Within r²SCAN, C_Si near the SiO2/4H-SiC heterointerface, model 3 with both polar faces (3-C, 1-O bonded site 0.8 Å into 4H-SiC from interface 1, Si face (0001) against SiO2) (remark: one site in one model; one charge is only metastable; its rebonding leaves an atom further out short of a bond; the same calculation in HSE06 missed its lab check) is found to have a defect level (+2/+1) above E_V of 4H-SiC of -0.33 eV and a defect level (+2/0) above E_V of 4H-SiC of -0.31 eV.